With r²SCAN+rVV10, we obtain for CsRbS₃Sn (C2/m, no. 12) a magnitude of the Rb quadrupole coupling constant of 6.00 MHz, a highest pure quadrupole resonance frequency of rubidium of 3.23 MHz, an electric field gradient (EFG) V_zz at tin nuclei of -14.6 ×10²¹ V/m² and a η of the EFG at Sn of 0.90.